{"compound": "amorphous InGaZnO4 of low density (4.75 g/cm³)", "system": "O atom (bonded to 2 In and 1 Ga; 2.47 Å from the defect) at interstitial H (charge -1; as a hydroxyl; nearest metals Ga at 2.4 Å, Zn at 2.6 Å, In at 2.8 Å, Zn at 3.3 Å and Zn at 3.4 Å)", "method": "r2SCAN", "remark": "such values missed their lab check; a learned potential made the glass; metals trap two of the electrons, and in HSE06 such forms are almost never as stable as charge +1; includes a lasting rearrangement of the glass", "oxygen-17 quadrupolar coupling C_Q [MHz]": 4.44, "quadrupolar asymmetry parameter ηQ": 0.64}
{"compound": "amorphous In-Ga-Zn oxide (In:Ga:Zn = 2:1:3)", "system": "O atom (bonded to 1 In and 2 Zn; 3.74 Å from the defect) at an O vacancy holding one H (charge -1; as H on metal; the missing O was bonded to 1 In, 2 Ga and 1 Zn; nearest metals Ga at 1.3 Å, In at 1.7 Å, Zn at 2.7 Å, Ga at 3.1 Å and Zn at 3.3 Å)", "method": "HSE06 on r²SCAN geometries", "remark": "such values missed their lab check; a learned potential made the glass; metals trap two of the electrons, and in HSE06 such forms are almost never as stable as charge +1", "oxygen-17 quadrupolar coupling C_Q [MHz]": 4.88}
{"compound": "amorphous mixed oxide of indium, gallium and zinc in the atomic proportions 1:3:2", "system": "O atom (bonded to 1 In, 1 Ga and 1 Zn at 1.83 to 2.19 Å), quenched sample no. 4, free of defects", "method": "r²SCAN with semicore states", "remark": "such values missed their lab check; a learned potential made the glass", "oxygen-17 quadrupolar coupling C_Q [MHz]": 4.52}
{"compound": "amorphous mixed oxide of indium, gallium and zinc in the atomic proportions 1:1:4", "system": "O atom (bonded to 2 In and 2 Zn; 3.24 Å from the defect) at interstitial H (charge +1; as a hydroxyl; nearest metals Zn at 2.4 Å, Ga at 2.5 Å, Zn at 2.7 Å, Zn at 2.7 Å and Zn at 2.7 Å)", "method": "HSE06 on r²SCAN geometries", "remark": "such values missed their lab check; a learned potential made the glass; includes a lasting rearrangement of the glass", "oxygen-17 quadrupolar coupling C_Q [MHz]": -2.41}
{"compound": "In-Ga-O in the amorphous phase (In:Ga at. ratio 1:2)", "system": "O atom (bonded to 1 In and 2 Ga; 2.89 Å from the defect) at an O vacancy holding one H (charge -1; as H on metal; the missing O was bonded to 2 In and 2 Ga; nearest metals Ga at 1.9 Å, Ga at 2.4 Å, In at 2.5 Å, In at 2.6 Å and In at 2.7 Å)", "method": "LAK on r²SCAN geometries", "remark": "such values missed their lab check; a learned potential made the glass; metals trap two of the electrons, and in HSE06 such forms are almost never as stable as charge +1", "oxygen-17 quadrupolar coupling C_Q [MHz]": 5.31}
{"compound": "amorphous mixed oxide of indium, gallium and zinc in the atomic proportions 2:1:1", "system": "O atom (bonded to 1 In, 2 Ga and 1 Zn at 1.83 to 2.25 Å), quenched sample no. 6, free of defects", "method": "r²SCAN with semicore states", "remark": "such values missed their lab check; a learned potential made the glass", "oxygen-17 quadrupolar coupling C_Q [MHz]": 3.60}
{"compound": "amorphous mixed oxide of indium, gallium and zinc in the atomic proportions 3:2:1", "system": "O atom (bonded to 1 In, 1 Ga and 1 Zn at 1.85 to 2.16 Å) (the lower in coupling of 2 such), quenched sample no. 1, free of defects", "method": "LAK on r²SCAN geometries", "remark": "such values missed their lab check; a learned potential made the glass", "oxygen-17 quadrupolar coupling C_Q [MHz]": 5.31}
{"compound": "amorphous mixed oxide of indium, gallium and zinc in the atomic proportions 3:1:1", "system": "O atom (bonded to 2 In and 1 Ga; 3.44 Å from the defect) at an O vacancy (charge 0; the missing O was bonded to 2 In and 2 Zn; nearest metals In at 1.7 Å, Zn at 2.1 Å, In at 2.2 Å, Zn at 2.6 Å and Ga at 3.2 Å)", "method": "r2SCAN", "remark": "such values missed their lab check; a learned potential made the glass", "oxygen-17 quadrupolar coupling C_Q [MHz]": 3.75, "quadrupolar asymmetry parameter ηQ": 0.34}
{"compound": "a-In2O3", "system": "O atom (bonded to 3 In; 2.97 Å from the defect) at an O vacancy (charge +2; the missing O was bonded to 4 In; nearest metals In at 2.3 Å, In at 2.5 Å, In at 2.5 Å, In at 2.6 Å and In at 3.1 Å)", "method": "r2SCAN", "remark": "such values missed their lab check; a learned potential made the glass", "oxygen-17 quadrupolar coupling C_Q [MHz]": 6.08, "quadrupolar asymmetry parameter ηQ": 0.14}
{"compound": "amorphous mixed oxide of indium, gallium and zinc in the atomic proportions 2:3:1", "system": "O atom (bonded to 1 In and 2 Ga; 3.00 Å from the defect) at an O vacancy (charge +2; the missing O was bonded to 1 In, 1 Ga and 1 Zn; nearest metals In at 2.8 Å, Zn at 2.9 Å, Ga at 3.1 Å, In at 3.3 Å and Ga at 3.5 Å)", "method": "r2SCAN", "remark": "such values missed their lab check; a learned potential made the glass; includes a lasting rearrangement of the glass", "oxygen-17 quadrupolar coupling C_Q [MHz]": 6.39, "quadrupolar asymmetry parameter ηQ": 0.38}
{"compound": "amorphous In-Ga-Zn oxide (In:Ga:Zn = 1:3:6)", "system": "O atom (bonded to 1 In and 3 Zn; to 1 In and 2 Zn without the defect; 3.38 Å from the defect) at interstitial H (charge +1; as a hydroxyl; nearest metals Zn at 2.5 Å, Zn at 2.7 Å, In at 2.7 Å, Zn at 2.7 Å and Ga at 2.8 Å)", "method": "HSE06 on r²SCAN geometries", "remark": "such values missed their lab check; a learned potential made the glass; includes a lasting rearrangement of the glass", "oxygen-17 quadrupolar coupling C_Q [MHz]": 2.31}
{"compound": "amorphous mixed oxide of indium, gallium and zinc in the atomic proportions 4:2:3", "system": "O atom (neighbours In at 2.10 Å (which has 6 O), In at 2.15 Å (5 O), In at 2.27 Å (6 O), In at 2.28 Å (5 O); 2.4 Å from the defect) at interstitial H (charge -1; as H on metal; nearest metals In at 1.8 Å, In at 2.0 Å, Ga at 2.1 Å, In at 2.6 Å and In at 3.5 Å)", "method": "r2SCAN", "remark": "such values missed their lab check; a learned potential made the glass; usually not the lowest form at this charge", "oxygen-17 quadrupolar coupling C_Q [MHz]": -1.35, "quadrupolar asymmetry parameter ηQ": 0.87}
{"compound": "In-Ga-O in the amorphous phase (In:Ga at. ratio 3:1)", "system": "O atom (bonded to 2 In and 1 Ga at 1.87 to 2.12 Å) (the higher in coupling of 2 such), quenched sample no. 1, free of defects", "method": "HSE06 on r²SCAN geometries", "remark": "such values missed their lab check; a learned potential made the glass", "oxygen-17 quadrupolar coupling C_Q [MHz]": 5.81}
{"compound": "amorphous In-Ga-Zn oxide (In:Ga:Zn = 1:1:2)", "system": "O atom (bonded to 1 In and 3 Zn; 2.78 Å from the defect) at interstitial H (charge -1; as H on metal; nearest metals Zn at 1.7 Å, Zn at 1.7 Å, Zn at 2.7 Å, In at 2.9 Å and Zn at 3.0 Å)", "method": "r2SCAN", "remark": "such values missed their lab check; a learned potential made the glass; usually not the lowest form at this charge", "oxygen-17 quadrupolar coupling C_Q [MHz]": -2.91, "quadrupolar asymmetry parameter ηQ": 0.69}
{"compound": "amorphous mixed oxide of indium, gallium and zinc in the atomic proportions 5:1:3", "system": "O atom (bonded to 1 In and 2 Zn; to 1 In and 3 Zn without the defect; 3.13 Å from the defect) at interstitial H (charge -1; as H on metal; nearest metals Zn at 1.7 Å, In at 2.0 Å, In at 3.0 Å, Zn at 3.1 Å and In at 3.5 Å)", "method": "LAK on r²SCAN geometries", "remark": "such values missed their lab check; a learned potential made the glass; usually not the lowest form at this charge", "oxygen-17 quadrupolar coupling C_Q [MHz]": 2.59}
{"compound": "amorphous In-Zn oxide (In:Zn = 5:1)", "system": "O atom (bonded to 4 In; 3.50 Å from the defect) at interstitial H (charge -1; as a hydroxyl; nearest metals In at 2.6 Å, In at 2.7 Å, In at 2.8 Å, In at 2.9 Å and In at 2.9 Å)", "method": "HSE06 on r²SCAN geometries", "remark": "such values missed their lab check; a learned potential made the glass; it may ionize in a larger cell; metals trap two of the electrons, and in HSE06 such forms are almost never as stable as charge +1; includes a lasting rearrangement of the glass", "oxygen-17 quadrupolar coupling C_Q [MHz]": -2.60}
{"compound": "amorphous mixed oxide of indium, gallium and zinc in the atomic proportions 4:1:1", "system": "O atom (bonded to 1 In, 1 Ga and 1 Zn at 1.83 to 2.14 Å), quenched sample no. 4, free of defects", "method": "HSE06 on r²SCAN geometries", "remark": "such values missed their lab check; a learned potential made the glass", "oxygen-17 quadrupolar coupling C_Q [MHz]": 5.07}
{"compound": "amorphous mixed oxide of indium, gallium and zinc in the atomic proportions 1:2:1", "system": "O atom (bonded to 3 Ga; 3.38 Å from the defect) at interstitial H (charge +1; as a hydroxyl; nearest metals In at 2.5 Å, Ga at 2.5 Å, In at 2.6 Å, Ga at 3.0 Å and Ga at 3.0 Å)", "method": "HSE06 on r²SCAN geometries", "remark": "such values missed their lab check; a learned potential made the glass; includes a lasting rearrangement of the glass", "oxygen-17 quadrupolar coupling C_Q [MHz]": 5.41}
{"compound": "In-Zn-O in the amorphous phase (In:Zn at. ratio 1:3)", "system": "O atom (bonded to 2 In and 2 Zn; 3.87 Å from the defect) at interstitial H (charge +1; as a hydroxyl; nearest metals Zn at 2.3 Å, Zn at 2.3 Å, Zn at 2.5 Å, Zn at 2.5 Å and In at 2.6 Å)", "method": "r2SCAN", "remark": "such values missed their lab check; a learned potential made the glass", "oxygen-17 quadrupolar coupling C_Q [MHz]": 2.55, "quadrupolar asymmetry parameter ηQ": 0.68}
{"compound": "In-Ga-O in the amorphous phase (In:Ga at. ratio 1:5)", "system": "O atom (bonded to 3 Ga; 3.82 Å from the defect) at interstitial H (charge -1; as H on metal; nearest metals Ga at 1.6 Å, Ga at 2.6 Å, Ga at 3.1 Å, Ga at 3.2 Å and Ga at 3.3 Å)", "method": "HSE06 on r²SCAN geometries", "remark": "such values missed their lab check; a learned potential made the glass; usually not the lowest form at this charge", "oxygen-17 quadrupolar coupling C_Q [MHz]": 6.14}
{"compound": "In-Zn-O in the amorphous phase (In:Zn at. ratio 1:5)", "system": "O atom (bonded to 1 In and 3 Zn; 2.89 Å from the defect) (the higher in coupling of 2 such) at an O vacancy holding one H (charge +1; as H on metal; the missing O was bonded to 1 In and 4 Zn; nearest metals Zn at 1.8 Å, Zn at 2.2 Å, In at 2.2 Å, Zn at 2.6 Å and Zn at 2.7 Å)", "method": "LAK on r²SCAN geometries", "remark": "such values missed their lab check; a learned potential made the glass", "oxygen-17 quadrupolar coupling C_Q [MHz]": 1.79}